HfZrCN (R3m)
functional: DFT (PBE)
density of states within about 0.2 eV of the Fermi energy: 0.240 states/eV per atom
avg. Fermi velocity v$_{F}$: 8.559 10⁵ m/s

SbNbBi2Br2 (P-6m2)
functional: PET-MAD-S 1.6 (machine-learned potential)
remark: doubtful: it includes the strain energy of another functional's geometry
enthalpy of formation: -0.1 eV/atom